{"compound": "methylated amorphous SiO2 as a model for SiOCH, with 2.8 Si–CH3 nm⁻² and 1.4 OH nm⁻²", "system": "reaction O-H* + SiH3(nBu) → O-SiH2(nBu)* + H2 (SiH3(nBu) = butylsilane), cell footprint 1.45 nm², gas pressure set to 10 Pa", "method": "transition-state theory on HSE06-D3(BJ)//r2SCAN+rVV10", "remark": "not checked against measurements; one patch of a glass that a learned potential made; the slab may have a lower form", "log10 k_des (k_des in s⁻¹) for the gaseous product at 250 °C": 12.7}
{"compound": "non-crystalline TiO2 with 4.1 surface OH groups per square nanometer", "system": "reaction O-H* + TiCl4 → O-TiCl3* + HCl at a full inhibitor layer of acetic acid (bound by AcOH + OH* → C2H3O2* + H2O; 4.1 per nm²), less one molecule per cell,, cell footprint 1.46 nm², gas pressure set to 10 Pa", "method": "transition-state theory on r2SCAN+rVV10", "remark": "not checked against measurements; one patch of a glass that a learned potential made; with estimated vibrations", "log10 k_des (k_des in s⁻¹) for the gaseous product at 250 °C": 13.0, "log10 of the reaction probability at 250 °C": -0.4}
{"compound": "Si(100)-(2×1) with two H per dimer, one on each dimer atom", "system": "reaction Ru(chd)(CO)3 → Ru(chd)(CO)2* + CO (Ru(chd)(CO)3 = tricarbonyl(1,3-cyclohexadiene)ruthenium), cell footprint 1.18 nm², gas pressure set to 10 Pa", "method": "transition-state theory on HSE06-D3(BJ)//r2SCAN+rVV10", "remark": "not checked against measurements", "log10 k_des (k_des in s⁻¹) for the gaseous product at 250 °C": 12.7}
{"compound": "non-crystalline HfO2 with 6.7 surface OH groups per square nanometer", "system": "reaction C2H5O* + H2 → EtOH + H* at a full inhibitor layer of ethanol (bound by EtOH + OH* → C2H5O* + H2O; 5.9 per nm²), cell footprint 1.19 nm², gas pressure set to 10 Pa", "method": "transition-state theory on r2SCAN+rVV10", "remark": "this method missed its lab check on layers' densities and losses; one patch of a glass that a learned potential made; the reference surface relaxed to a lower form", "log10 k_des (k_des in s⁻¹) for the gaseous product at 250 °C": 11.3, "log10 of the reaction probability at 250 °C": -14.2}